DFT results

According to DFT-r2SCAN, Fe2ScSi2 (I4/mmm) (transition: Curie) has an energy cost of spin disorder of 167 meV per spin, a local magnetic moment size in the magnetically disordered state relative to the ordered state of 93 % and a P(spin-disordered) − P(spin-ordered) of -1.0 GPa.